DFT results

Compound, Symmetry, Case, Theory, Result
alunite (Al3H6KO14S2), -, -, r2SCAN shifted to the HSE06 gap, optical absorption edge at 1 μm⁻¹ (direct transitions only) 8.40 eV; calculated energy difference ΔE (absorption onset minus band gap) 0.63 eV; optical absorption edge at 10 μm⁻¹ (direct transitions only) 9.68 eV; α_dir(589 nm) 0.00 per μm; theoretical maximum power conversion efficiency of a 0.5 μm thick solar cell from direct absorption 0.0 %
H7Na3Ru, "P42/mnm, tetragonal", 99Ru Mössbauer parameters, r²SCAN, Ru Mössbauer isomer shift with respect to ruthenium metal -0.09 mm/s; Ru quadrupole interaction eQV_zz -0.64 mm/s; main component V_zz of the EFG tensor at Ru -8.26 ×10²¹ V/m²; EFG asymmetry parameter η at the Ru site 0.34
Ag5Mg, "R32, rhombohedral", -, r²SCAN, "CIELAB lightness L* 96; CIELAB a* -1; CIE b* 4; CIE 1976 a,b chroma 4"
C6H12CuN2O8, Fdd2, -, HSE, calculated minimum direct band gap 4.53 eV
AcBa2O5Tl, "Cmc21, orthorhombic", -, HSE, calculated band-gap energy 2.3 eV
Sr3Zn2Ge2, C2/m, -, r²SCAN, abs(C_Q) for Ge 63.0 MHz; maximum germanium nuclear quadrupole resonance (NQR) frequency 10.4 MHz
Bi2Na3S6Sc, "C2/m, monoclinic", -, r2SCAN + SOC, magnitude of the valence-band spin splitting 0.00 meV; spin-splitting parameter α of the valence band 0.00 eV Å; conduction-band spin splitting Δ_c 0.00 meV; spin-splitting parameter α of the conduction band 0.00 eV Å
LaY3Pt8, P3m1, -, r²SCAN, mean net atomic charge of La from Bader analysis 1.52 e; mean net atomic charge of Y from Bader analysis 1.76 e; mean net atomic charge of Pt from Bader analysis -0.85 e